Simulation summary

InGaZnO₄ (amorphous), O atom (bonded to 1 In, 1 Ga and 1 Zn; 2.83 Å from the defect) at interstitial H (charge -1; as H on metal; nearest metals Ga at 1.6 Å, Ga at 2.1 Å, Zn at 3.3 Å, In at 3.3 Å and Ga at 3.3 Å)
functional: r2SCAN meta-GGA
remark: not checked against measurements; a learned potential made the glass; usually not the lowest form at this charge; without the cell's charged background, about 0.2 eV higher per unit of positive charge; with the core hole its sign may differ
ΔE_B(O 1s, initial state) with respect to the pristine-film O average: -0.23 eV
initial-state ΔBE(O 1s) vs. the same atom without the defect: 0.10 eV